DFT results

crystal & symmetry & functional & bulk modulus [GPa] \\
\hline
Ta4VRu5 & P4/mmm & r2SCAN & 261 \\
In-Sn compound In8Sn & I4/mmm, #139 & r2SCAN & 43 \\
Mg2NiAu4 & I4/mmm & r2SCAN & 114 \\
La-Cu-Ga-Al compound LaCuGaAl2 & Imm2, #44 & r2SCAN & 86 \\